Computed values

We ran PBEsol on HSE06 geometries on a vanadium-for-Hf substitution in monoclinic hafnium(IV) oxide (charge 0, spin 1/2, about C1 symmetry, nucleus: O with 1 V at 1.88 Å and 2 Hf at 2.10 to 2.17 Å, 1.88 Å from the atom with the most spin) and found that its isotropic ¹⁷O hyperfine coupling a is 5.14 MHz, its axial ¹⁷O hyperfine coupling b (A∥ = a + 2b) is -4.47 MHz, its quadrupole coupling eQVzz/h of ¹⁷O is -2.33 MHz and its net spin on the atom (in its Voronoi cell) is 0.002 electrons.